crystal & case & functional & remark & short lattice constant of the pseudocubic cell [Å] & intermediate-length cell edge in the pseudocubic setting [Å] & longest pseudocubic lattice constant [Å] \\
\hline
(Mg, Nb):ZrO₂, antipolar orthorhombic Pbca, Mg/(all cations) = 6.25%, Nb/(all cations) = 12.5% & stress-free, one quasi-random Zr26Nb4Mg2O64 cell & LDA & not checked against measurements & 4.958 & 5.009 & 5.183 \\
polar orthorhombic HfO₂ (space group 29) with cation-site Lu at 6.25% and compensating O vacancies on 1.56% of the O sublattice & clamped to the polar phase's (111) plane at 0% biaxial strain, in its own lowest orientation, one quasi-random Hf30Lu2O63 cell & PBEsol & not checked against measurements & 5.028 & 5.073 & 5.232 \\
HfO₂:Ti (Pca2₁, Ti on 12.5% of cation sites) & clamped to the polar phase's (111) plane at +2% biaxial strain, in its own lowest orientation, one quasi-random Hf28Ti4O64 cell & r²SCAN+rVV10 & not checked against measurements & 5.007 & 5.048 & 5.292 \\
Al/H co-doped o-HfO₂ (nonpolar Pbcn, Al on 6.25% of cation sites, H on 3.12% of anion sites) & stress-free, one quasi-random Hf30Al2O62H2 cell & LDA & not checked against measurements & 4.877 & 5.111 & 5.602 \\
antipolar orthorhombic (Pbca) Hf0.5Zr0.5O2 with Ta on 12.5% of the cation sites and N on 6.25% of the anion sites & stress-free, one quasi-random Hf14Zr14Ta4O60N4 cell & LDA & not checked against measurements & 4.950 & 5.010 & 5.178 \\
Y-doped antipolar orthorhombic Pbca HfO₂ with 6.25% Y on the cation sites and 1.56% charge-compensating O vacancies on the O sites & clamped to the polar phase's (001) plane at +1% biaxial strain, in its own lowest orientation, one quasi-random Hf30Y2O63 cell & r²SCAN+rVV10 & not checked against measurements & 4.990 & 5.085 & 5.297 \\
t-phase ZrO₂ (P42/nmc) doped with 3.12% La (cation-site basis) and 1.56% H (anion-site basis) & stress-free, one quasi-random Zr31LaO63H cell & PBEsol & not checked against measurements & 5.086 & 5.086 & 5.194 \\
polar orthorhombic (Pca21) HfO2 with Sc on 6.25% of the cation sites and compensating vacancies on 1.56% of the O sites & clamped to the polar phase's (111) plane at +2% biaxial strain, in its own lowest orientation, one quasi-random Hf30Sc2O63 cell & PBEsol & not checked against measurements & 5.055 & 5.090 & 5.264 \\
antipolar orthorhombic (Pbca) HfO2 with Y on 6.25% of the cation sites, Gd on 6.25% of the cation sites and compensating vacancies on 3.12% of the O sites & stress-free, one quasi-random Hf28Y2Gd2O62 cell & r2SCAN & not checked against measurements & 5.070 & 5.127 & 5.234 \\
monoclinic (P21/c) HfO2 with Se on 3.12% of the anion sites & stress-free, Hf32O62Se2 cell & HSE06 & not checked against measurements & 5.160 & 5.248 & 5.268 \\
antipolar orthorhombic (Pbca) ZrO2 & clamped to the polar phase's (011) plane at +1% biaxial strain, in its own lowest orientation & r²SCAN+rVV10 & not checked against measurements & 5.033 & 5.094 & 5.323 \\
antipolar orthorhombic (Pbca) Hf0.5Zr0.5O2 with Mg on 6.25% of the cation sites and compensating vacancies on 3.12% of the O sites & clamped to the polar phase's (001) plane at -2% biaxial strain, in its own lowest orientation, one quasi-random Hf15Zr15Mg2O62 cell & r2SCAN & not checked against measurements & 4.955 & 5.132 & 5.233 \\
antipolar ZrO₂ (Pbca, No. 61) with 3.12% N occupancy of the anion positions and 1.56% of the O positions unoccupied to compensate & clamped to the polar phase's (111) plane at 0% biaxial strain, in its own lowest orientation, Zr32O61N2 cell & PBEsol & not checked against measurements & 5.033 & 5.099 & 5.245 \\
Pr-doped antipolar orthorhombic Pbca ZrO₂ with 6.25% Pr on the cation sites and 1.56% charge-compensating O vacancies on the O sites & stress-free, one quasi-random Zr30Pr2O63 cell & LDA & not checked against measurements & 5.013 & 5.069 & 5.232 \\
(Y, V) co-doped monoclinic HfO₂ (P21/c) with 9.38% Y and 9.38% V on the cation sites & stress-free, one quasi-random Hf26Y3V3O64 cell & LDA & not checked against measurements & 5.045 & 5.117 & 5.254 \\
P21/c ZrO₂ with 12.5% of the cations replaced by Al, charge-balanced by O vacancies at 3.12% site concentration & clamped to the polar phase's (001) plane at -2% biaxial strain, in its own lowest orientation, one quasi-random Zr28Al4O62 cell & r²SCAN+rVV10 & not checked against measurements & 4.915 & 5.171 & 5.288 \\
t-phase Hf₀.₅Zr₀.₅O₂ (P42/nmc) doped with 6.25% Sc (cation-site basis) and 3.12% H (anion-site basis) & stress-free, one quasi-random Hf15Zr15Sc2O62H2 cell & LDA & not checked against measurements & 5.010 & 5.011 & 5.093 \\
Er-doped antipolar orthorhombic Pbca HfO₂ with 6.25% Er on the cation sites and 1.56% charge-compensating O vacancies on the O sites & clamped to the polar phase's (001) plane at 0% biaxial strain, in its own lowest orientation, one quasi-random Hf30Er2O63 cell & PBEsol & not checked against measurements & 5.032 & 5.058 & 5.240 \\
(Sr, Mo):ZrO₂, antipolar orthorhombic Pbca, Sr/(all cations) = 3.12%, Mo/(all cations) = 3.12% & stress-free, one quasi-random Zr30SrMoO64 cell & r²SCAN+rVV10 & not checked against measurements & 5.043 & 5.096 & 5.266 \\
polar orthorhombic Hf₀.₅Zr₀.₅O₂ (space group 29) with cation-site Ba at 6.25% and compensating O vacancies on 3.12% of the O sublattice & clamped to the polar phase's (111) plane at 0% biaxial strain, in its own lowest orientation, one quasi-random Hf15Zr15Ba2O62 cell & r2SCAN & not checked against measurements & 5.051 & 5.137 & 5.312 \\
Y/Nb co-substituted Pca2₁ HfO₂ (Y on 6.25% of cation sites, Nb on 6.25% of cation sites) & clamped to the polar phase's (001) plane at 0% biaxial strain, in its own lowest orientation, one quasi-random Hf28Y2Nb2O64 cell & LDA & not checked against measurements & 4.989 & 5.009 & 5.189 \\
antipolar orthorhombic (Pbca) ZrO2 with Gd on 12.5% of the cation sites and compensating vacancies on 3.12% of the O sites & clamped to the polar phase's (001) plane at +2% biaxial strain, in its own lowest orientation, one quasi-random Zr28Gd4O62 cell & r2SCAN & not checked against measurements & 5.033 & 5.224 & 5.415 \\